Crystal; Method; Remark; Adsorption energy difference between the foot of the step and the terrace (step minus terrace, negative if the step is favored) [eV]
single Ru atom adsorbed at an A-type, square-microfaceted step of Ir(111); PBEsol; functionals disagree on its spin; -1.579
isolated Cu adatom at an Ag-alloyed B-type step edge on Cu(111) (Ag in alternate edge sites); r2SCAN+rVV10; "the adatom is metastable, as it's lower once it enters or rearranges the surface; the added element's arrangement is assumed"; -0.626